Calculated properties

Compound, Theory, Remark, Activation barrier from the separately adsorbed reactants [eV]
step in which adsorbed CHCHO and adsorbed O react to give adsorbed CHCO and adsorbed OH on Rh(100), r2SCAN+rVV10//rev-vdW-DF2, the same calculation in rev-vdW-DF2 missed its lab check, 1.74